Calculated properties

crystal  symmetry  system  method  remark  result
GaAl2N3  No. 156  pressure: 3 GPa  r²SCAN  without LO-TO splitting  ω_max(Γ) 811 cm⁻¹
La3FeSn  No. 99  -  PBEsol  without LO-TO splitting  ω_max(Γ) 134 cm⁻¹
Ga5P4As  Imm2  -  GFN1-xTB (tight binding)  -  lowest ω_opt(Γ) (< 0 if imaginary) 63.70 cm⁻¹
MoW3O12  No. 8  -  r²SCAN  doubtful  CBM effective mass 0.43 mₑ
2H-CrS2  P63/mmc  +1.8% shear strain between [11-20] and [0001]  rVV10  without LO-TO splitting  ω_max(Γ) 487 cm⁻¹
CaN2  No. 139  -  PBEsol  -  Debye temperature from elastic wave velocities 544.1 K
V5Si  No. 166  -  TM  -  ΔHf -0.2 eV atom⁻¹
BaYCuS3  Cmcm  +2.25% shear strain between [001] and [010]  PBEsol  without LO-TO splitting  ω_max(Γ) 319 cm⁻¹